Calculated properties

bare Mo(110), one impact of a neutral 25 eV Ne atom, incident along the normal, on a line that passes 0.87 Å from Mo at the top and 0.84 Å from Mo 2.1 Å below the top, slab at 0 K, depths below the host's highest atom, negative above it by r2SCAN molecular dynamics (remark: one trajectory, not a mean) → distance of the incident particle from the nearest target atom 33.5 fs into the simulation 1.75 angstrom, distance of the incident particle from the nearest target atom 45.8 fs into the simulation 2.48 angstrom, distance of the incident particle from the nearest target atom 51.4 fs into the simulation 2.94 angstrom, distance of the incident particle from the nearest target atom 57 fs into the simulation 3.20 angstrom, distance of the incident particle from the nearest target atom 68.1 fs into the simulation 3.99 angstrom
rutile tin(IV) oxide, Mo_Sn center, charge 0, spin 1, about C2h symmetry, nucleus: O with 1 Mo at 2.03 Å and 2 Sn at 2.07 to 2.08 Å, 2.03 Å from the atom with the most spin, mean of 2 alike by HSE06 → local p-channel spin population (PAW-sphere projection) 0.004 electrons
AlCl3 adsorbed on Al/Cu-terminated η2-CuAl(001) (axes b < c < a) by r2SCAN+rVV10//rev-vdW-DF2 (remark: the same calculation in rev-vdW-DF2 missed its lab check on binding energies) → free energy of adsorption with harmonic vibrational contributions at 200 °C and 10 Pa -1.12 eV, free energy of adsorption with harmonic vibrational contributions at 300 °C and 10 Pa -0.87 eV, free energy of adsorption with harmonic vibrational contributions at 400 °C and 10 Pa -0.62 eV
thermal ALD of Cu on Cu(111) from Cu(acac)2, then O2, doses: 10 Pa for 2 s then 100 Pa for 10 s, with 5 s purges, acac: acetylacetonate by a mean-field microkinetic model on optB88-vdW//rev-vdW-DF2 (worse than guessing on published processes) (remark: this model missed its lab check; the growth of metal is probably false, as such processes give oxides; the precursor already loosens a ligand as it lands; the model has no sink for the precursor's carbon, so any that stays limits growth; saturation is unsure, as dense layers rebuild the surface; unlimited, CVD-like growth from an endless supply of gas, with solid C favoured) → net Cu GPC at 400 °C 100 atoms/nm²
CH2CN adsorbed on Hf/N-terminated HfN(100) by rev-vdW-DF2 → net Bader charge of the adsorbate -0.73 e, Δφ on adsorption at 1.03 nm² per adsorbate 0.24 eV, largest harmonic frequency of the adsorbed species 3039 1/cm
migration of magnesium in the plane of the coincidence interface between Rh(111) and the Ti-terminated (111) face of TiN, domain-matched at 16:13 surface unit cells, 13.9° twist, TiN carrying strains of -0.4% and -0.4% by PBEsol (remark: the same calculation in r2SCAN missed its lab check; an idealized interface; metastable, as the host can rebuild around the defect) → vacancy-mediated migration barrier of substitutional Mg on Rh sites along [-101], as an Mg–vacancy pair 2.08 eV, vacancy-mediated migration barrier of substitutional Mg on Rh sites along [1-21], as an Mg–vacancy pair 2.08 eV
Pd2Si (space group P-62m), La on Si's site, the lowest of the inequivalent sites, rich limits set by the pure elements or spontaneous vacancies, ignoring other compounds by r2SCAN (remark: not checked against measurements) → La impurity formation energy in the Pd-rich limit, referenced to bulk La -1.46 eV, La impurity formation energy in the Si-rich limit, referenced to bulk La 0.61 eV
low quartz (silicon(IV) oxide), Na_i–Ge_Si, spin magnetic moments of 1 and 0 μB in charge states 0 and -1, respectively, metastable in charge state -1 by DD-r2SCAN (remark: one charge is never the lowest (negative U); such values missed their lab check) → classical (Franck-Condon) emission energy for radiative electron capture at charge 0 1.22 eV, vertical photoionization energy for electron emission from charge state -1 5.16 eV, vertical emission energy for recombination of a valence band hole with the defect in charge state -1 5.42 eV, E_opt (vertical), hole photoionization to the valence band from charge 0 9.36 eV
gaseous InCl(OEt), name: chloro(ethoxo)indium by G0W0@ωB97X-D3(BJ)//ωB97X-D3(BJ) (remark: not checked against measurements) → EB of occupied level 19 (numbered from the HOMO, degenerate levels grouped) 25.3 eV, EB of occupied level 20 (numbered from the HOMO, degenerate levels grouped) 25.3 eV, EB of occupied level 21 (numbered from the HOMO, degenerate levels grouped) 30.1 eV
breaking of the Ge-Si bond in a cluster model of SiGe, Ge(SiH3)(OH)2-SiH3, on reaction with HF in the aqueous phase, no additional explicit waters, 1 M etchant, direct pathway without adduct formation by ωB97M-V/SMD//B3LYP-D4 (remark: this method missed its lab check) → free energy of the pre-reaction complex with respect to the isolated reactants at 25 °C -1.3 kJ mol⁻¹, G(TS) − G(separated reactants) at 25 °C for forming Ge-F, breaking Ge-Si and transferring H 175.9 kJ mol⁻¹, relative free energy of the product complex (PC) at 25 °C, with the sum of the isolated reactants set to zero -49.4 kJ mol⁻¹
alpha-aluminum(III) oxide, Cu_i–C_O, charge +1, spin 1, about C1 symmetry, nucleus: O with 4 Al at 1.84 to 2.03 Å, 2.58 Å from the atom with the most spin by HSE06 → local p-channel spin population (PAW-sphere projection) 0.040 electrons
HfO2(-111) (monoclinic, fluorinated, F coverage 18.3 nm⁻²), C atom (bonded to 3 H and Al; one of 2 alike) of intact adsorbed AlMe3, surface concentration Γ = 0.76 nm⁻² by r2SCAN+rVV10 (remark: the surface is metastable, as it has a lower form; partly dissociated, with a bond stretched by over 18%; at best metastable, as a reacted form is lower; a bond of the surface opens) → bonded C–H distance 1.09 angstrom, bonded C–Al distance 1.93 angstrom, vertical distance above the highest heavy atom of the adsorbate-free surface 2.7 angstrom